Computed values

When Br diffusion in the fcc Rh matrix, away from grain boundaries is calculated with DFT (r2SCAN) (remark: this method missed its lab check), the migration barrier of the pair of substitutional Br and a vacancy on Rh sites is 2.19 eV.